Computed values

| Formula | Space group | System | Functional | Ionisation energy [eV] |
|---|---|---|---|---|
| InAl4N5 | I-4, #82 | (100) slab, 10.6 Å film | r2SCAN+SOC | 5.99 |